First-principles data

Formula	Space group	Case	Method	Result
MgSb4O8	No. 2	at the lattice parameters of MgBi4O8	DFT-PBEsol	harmonic mean of the directional hole effective masses 1.597 m_e; median optical excitation energy 4.801 eV
BiSb3SeTe5	-	two-dimensional structure, in-plane uniaxial ε = +1%, ⊥ shortest lattice translation	DFT-PBEsol	harmonic mean of the directional hole effective masses 0.461 m_e; strain energy 0.547 meV/atom; uniaxial membrane stress (negative in compression) 0.566 N/m